A Hf atom (bonded to 4 Br, and to 2 O of the surface) of intact adsorbed HfBr4 on HfO₂(1̄11) (monoclinic, hydroxylated, 2.3 terminal OH nm⁻² + 2.3 bridging OH nm⁻²) (at a coverage of 0.76/nm²) was studied in PBEsol ΔSCF on r²SCAN+rVV10 geometries (remark: its lab check passed, but had no case like this; its calibration, in a metal, may not carry over; at best metastable, as a reacted form is lower; a bond of the surface opens; less sure for a transition metal in a compound), where its Hf 4f7/2 binding energy (referenced to the vacuum level of the adsorbate-free surface, calibrated to one measured line) equals 21.70 eV.